Computed values

Within r²SCAN+rVV10, Sr2As2O2S3 in C2/m is found to have an E_f of -1.68 eV/atom.
Ba2MnCo3Sb4 (barium manganese cobalt antimonide) in C222 was studied in HSE06 (remark: doubtful: it includes the strain energy of another functional's geometry), where its E_f equals -0.44 eV/atom.
Within PBEsol, Ca2C4N4Se3S in P1 is found to have an E_f of -0.29 eV/atom.
PtAu2In in I-4m2 was studied in r²SCAN+SOC, where its E_f equals -0.21 eV/atom.
Within MS-B86bl, Sn2Zn3O5 (tin zinc oxide) in R3m (remark: doubtful: it includes the strain energy of another functional's geometry) is found to have an E_f of -1.00 eV/atom.
Within MS2, AlN in P42/mnm (remark: doubtful: it includes the strain energy of another functional's geometry) is found to have an E_f of -1.44 eV/atom. Measurements on AlN (P63mc) find a formation enthalpy of -76.47 kcal/mol (single crystal, 298.15 K, direct nitridation calorimetry).
LaCoIrGe2 (lanthanum cobalt iridium germanide) in I-4m2 was studied in PET-OMat-S (machine-learned potential), where its E_f equals -0.68 eV/atom.
Within HSE06, Ca3GaN (calcium gallium nitride) in Pm-3m is found to have an E_f of -0.55 eV/atom.
Within PBEsol, Nb3HfCN3 in P4mm is found to have an E_f of -1.21 eV/atom.
ZnNiH3 (zinc nickel hydride) in Pm-3m was studied in MS1, where its E_f equals 0.31 eV/atom.
the Ti-Mo-Ni compound Ti2MoNi in Fm-3m was studied in PET-OMat-S (machine-learned potential), where its E_f equals -0.28 eV/atom.
Pd5InSb in P4/mmm was studied in HSE06, where its E_f equals -0.69 eV/atom.
Sr2SiS4 in P2_1/m was studied in PBEsol, where its E_f equals -1.64 eV/atom.
Within PBEsol, CaZrSn2O7 (calcium zirconium tin oxide) in C2 is found to have an E_f of -2.36 eV/atom.
Within r2SCAN, Sb2O2Se in I4/mmm is found to have an E_f of -0.87 eV/atom.
CaCdSi (calcium cadmium silicide) in F-43m was studied in PBEsol, where its E_f equals -0.33 eV/atom.
Ti2Zr2BiSb (titanium zirconium bismuth antimonide) in Cmcm was studied in PET-OMat-S (machine-learned potential), where its E_f equals -0.30 eV/atom.
Hf3S2SeTe3 in R3 was studied in r²SCAN+rVV10 (remark: doubtful: it includes the strain energy of another functional's geometry), where its E_f equals -1.36 eV/atom.
the Ta-Au compound TaAu4 in C2/m was studied in vdW-DF-C09 (remark: doubtful: it includes the strain energy of another functional's geometry), where its E_f equals 0.01 eV/atom.
the Ba-Mg-Ga-Sn compound BaMgGaSn2 in I-4m2 was studied in PET-MAD-S 1.6 (machine-learned potential), where its E_f equals -0.49 eV/atom.
the Nb-Ru-Cu compound NbRu2Cu in Fm-3m was studied in HSE06, where its E_f equals -0.09 eV/atom.
Within PBEsol, the Sc-Au-Sn compound ScAu4Sn in P6/mmm is found to have an E_f of -0.40 eV/atom.
SrAl4S7 (strontium aluminum sulfide) in C2/c was studied in r²SCAN+rVV10, where its E_f equals -1.53 eV/atom.
Within r2SCAN, the Pt-Ni-Ag compound Pt8NiAg in P2/m (remark: doubtful) is found to have an E_f of -0.01 eV/atom.
Ba4SiGe3O12 in P1 was studied in PBEsol, where its E_f equals -2.52 eV/atom.
Within SCAN, Rb2Ca2SbBi in P4mm is found to have an E_f of -0.87 eV/atom.
Within PBEsol, Mg2SrP2O8 in P-3 is found to have an E_f of -2.77 eV/atom.
Within LDA, Pb7SnS8 (lead tin sulfide) in Fm-3m (remark: doubtful: it includes the strain energy of another functional's geometry) is found to have an E_f of -0.59 eV/atom.
Within WC, the Nb-W-Rh-Al compound NbWRhAl in P4mm (remark: doubtful: it includes the strain energy of another functional's geometry) is found to have an E_f of -0.26 eV/atom.
Within HSE06, cubic Ba2BiTaO6 in Fm-3m is found to have an E_f of -2.56 eV/atom.
MgSb2 (magnesium antimonide) in Immm was studied in LDA (remark: doubtful: it includes the strain energy of another functional's geometry), where its E_f equals -0.14 eV/atom.
ScAgTe2 (scandium silver telluride) in P3m1 was studied in PBEsol, where its E_f equals -0.72 eV/atom.